| Compound | Symmetry | Case | Theory | Remark | Result |
|---|---|---|---|---|---|
| bilayer van der Waals heterostructure of SnSe2 on ZrSe2 in the antiparallel AbC AcB configuration | - | stacking written from the bottom layer up, anion sites capitalized, lattice mismatch fully accommodated by strain | HSE06 on r²SCAN+rVV10 geometries | not checked against measurements | valence-band maximum (VBM) at Γ vs. vacuum above the slab -6.196 eV; proportion of the valence-band-edge state localised in layer 1 from the bottom 99 %; proportion of the valence-band-edge state localised in layer 2 from the bottom 1 %; M-point conduction-band minimum (CBM) measured from the upper-surface vacuum level -5.062 eV; fraction of the CBM state localized on layer 1 from the bottom 1 %; fraction of the CBM state localized on layer 2 from the bottom 99 % |
| a-InGaZnO4 obtained at a quenching rate of 3 K ps⁻¹ | - | O atom (bonded to 1 In and 2 Ga; to 2 In and 1 Ga without the defect; 2.84 Å from the defect) at interstitial H (charge -1; as H on metal; nearest metals In at 1.8 Å, Ga at 2.1 Å, Ga at 2.6 Å, Ga at 2.8 Å and Ga at 2.8 Å) | r²SCAN | not checked against measurements; a learned potential made the glass; usually not the lowest form at this charge; includes a lasting rearrangement of the glass; without the cell's charged background, about 0.2 eV higher per unit of positive charge; with the core hole its sign may differ | O 1s binding energy shift without final-state effects, relative to the O average in the defect-free film -0.42 eV; initial-state chemical shift of the O 1s XPS binding energy from the same atom's defect-free value -0.11 eV |
| neutral V atom interacting with a neutral Pb atom in vacuum | - | collision treated classically, repulsive wall only, lowest state found, as a function of relative translational energy | scalar-relativistic CCSD(T) | not checked against measurements; less sure, as one determinant describes the pair poorly | MTCS at 100 eV 4.93 Å²; MTCS at 300 eV 3.03 Å²; MTCS at 1000 eV 1.64 Å²; MTCS at 3000 eV 0.883 Å² |
| CaF2 | Fm-3m | interstitial O | r²SCAN with HSE06 band edges | a lower state may be missing; the guest may have taken a host atom's site; the host's gap may be too narrow | ε(−/0) − Ev 3.75 eV; Ec − ε(−/0) 5.69 eV; ε(2−/−) − Ev 5.06 eV; Ec − ε(2−/−) 4.38 eV |
| otherwise H-terminated Si0.25Ge0.75(001)-(2×1) | - | band of the antisymmetric Ge-H stretch of GeH3 bonded to Si (4 modes per cell) at the reacting site after the step Ge2H6(g) → GeH3* + GeH3* (at the two atoms of one dimer (bare Si and bare Si)), 2.5 nm² supercell | r²SCAN+rVV10 | the product may have lower forms | intensity-weighted centroid of the harmonic frequencies 2137 1/cm; ν_anh (Morse estimate) 2060 1/cm; ν̃_harm with H replaced by ²H 1524 1/cm |
| monoclinic hafnium oxide | #14 | Ni dopant on a Hf site, charge -1, spin 1/2, about C1 symmetry, nucleus: Hf with 7 O at 2.04 to 2.25 Å, 3.78 Å from the atom with the most spin | HSE06 | the ground state is unsure | atomic spin population (Voronoi partitioning) -0.001 electrons; local p-channel spin population (PAW-sphere projection) -0.001 electrons; d-projected spin magnetization within the atom's PAW sphere -0.001 electrons |
| a-SiO2 with 4.1 OH/nm² | - | etch step (*O)2SiF2 + HF(g) → (*O)SiF3 + *OH (HF breaking the Si-O back bond; once the site has reacted with 1 HF), reactant-state bonds at one Si centre: r(Si–F) = 1.57/1.58 Å, r(Si–O) = 1.59/1.61 Å, cell area = 1.45 nm² | RPBE//r²SCAN+rVV10 | not checked against measurements; one patch of a glass that a learned potential made; one site of one small amorphous model; the surface is metastable, as it has a lower form | adsorption energy of the unreacted molecule (negative = exothermic) -0.28 eV; energy of the product relative to the separated reactants -0.48 eV |
| germanium (100) surface, initially bare with p(2×2) buckled dimers, with 18.8 × 10¹⁴ O atoms/cm² adsorbed | - | reaction H2O(g) → O(surface) + H2(g), surface unit cell of 1.28 nm² | HSE06//r²SCAN+rVV10 | r2SCAN+rVV10 missed its lab check on metals; a rebuilt layer, which a real surface needn't reach | coverage-averaged reaction energy, 0 → this coverage 0.04 eV |
| reaction of As(OH)2(OAs(OH)2) with HF in water to yield AsF(OH)2 and As(OH)3 | - | 1 M undissociated species in pure water, implicit solvent only | DLPNO-CCSD(T)/CBS//B3LYP-D4 plus ωB97M-V/SMD solvation | checked against only a few measurements; the continuum hydrates HF too weakly | Gibbs free energy of reaction at 25 °C -33.0 kJ mol⁻¹ |
| single K atom on freestanding monolayer 1H-MoTe2 with an O_Te substitutional defect in the upper face | - | - | RPBE on r²SCAN+rVV10 geometries | not checked against measurements | energy barrier for penetration through the sheet from above, measured from the landing site 5.12 eV; Ea for penetration of the sheet from below, from the landing site 4.60 eV |
| Mn_Al at the NiAl(110)/α-quartz SiO2(0001) coincidence interface with O-terminated SiO2 | - | areal solute density 1/1.74 nm⁻², commensurate 15:8 surface cells, θ = 30°, ε(SiO2) = 2.9%, 0.8% | r²SCAN | this method missed its lab check; an idealized interface, with no sites tried inside the SiO2; the partner has distorted; the conductor would break within itself first; the fracture surfaces are metastable; the bare oxygen-rich face may have a lower form | change in ideal work of separation per segregant atom, Rice-Wang thermodynamic model, segregant on the NiAl fracture surface (negative if embrittling) -0.11 eV; areal change in work of separation caused by the solute (negative if embrittling), solute on the NiAl fracture surface -0.01 J/m2 |
| [SiO2(OH)2]²⁻ + C6H6O2 ⇌ [SiO(C6H4O2)(OH)2]²⁻ + H2O in water | - | ligand, in any protonation state: catecholate | r²SCAN-D4/SMD//B3LYP-D4 with 12 explicit outer waters | not checked against measurements, and ωB97M-V/SMD's mean absolute error on binding constants is 1.8 log units | base-10 logarithm of the equilibrium constant at 25 °C 0.4 |
| surface step CH3NCHO* + O* → CH3NCO* + OH* on the (111) face of copper | - | - | r²SCAN+rVV10//rev-vdW-DF2 | the same calculation in rev-vdW-DF2 missed its lab check | ΔE‡ from the separately adsorbed reactants 1.60 eV |
| amorphous In-Ga oxide (In:Ga = 1:5) | - | Ga atom (bonded to 4 O at 1.82 to 1.88 Å) (the highest in coupling of 3 such), defect-free, quenched sample 1 | r²SCAN with semicore states | such values missed their lab check; a learned potential made the glass | ⁷¹Ga quadrupolar coupling constant C_Q -9.6 MHz |
| F_O in amorphous In-Zn oxide (In:Zn = 1:3) | - | at an O site with original bond lengths of 1.95, 2.00 and 2.03 Å (Zn–O) and 2.05 Å (In–O) | DD-PBE0 | a learned potential made the glass; not checked against measurements; one site in one model; includes a lasting rearrangement of the glass | Ec − ε(−/+) -1.11 eV |
| silicon | - | complex formed by a substitutional C dopant and a substitutional Zn dopant, overall spin moment 2 μB when the defect charge is 0, 1 μB when it is -1 | HISS | the spin is unsure; such barriers missed their lab check, and real ones can be far lower | Eb (Marcus), electron capture, q = 0 0.64 eV; Marcus hole-capture barrier, q = -1 0.12 eV |